Within HSE06 hybrid DFT, an aluminum self-interstitial (Al_i) in α-Al2O3 (charge 0, spin 1/2, about C3 symmetry, nucleus: Al with 3 O at 1.81 Å, part of the defect and with the most spin) (remark: the state is in doubt) is found to have a quadrupole coupling eQVzz/h of ²⁷Al of 5.11 MHz, a field-gradient asymmetry η of 0.00, a net spin on the atom (in its Voronoi cell) of 0.321 electrons, a net s spin on the atom (in its PAW sphere) of 0.075 electrons, a net p spin on the atom (in its PAW sphere) of 0.081 electrons and a net d spin on the atom (in its PAW sphere) of 0.038 electrons.
An aluminum self-interstitial (Al_i) in 2H-AlN (charge 0, spin 1/2, about Cs symmetry, nucleus: Al with 3 N at 1.89 to 1.94 Å and 1 Al at 2.30 Å, with the most spin) was studied in r2SCAN on HSE06 geometries, where its quadrupole coupling eQVzz/h of ²⁷Al equals -7.51 MHz and its net spin on the atom (in its Voronoi cell) equals 0.177 electrons.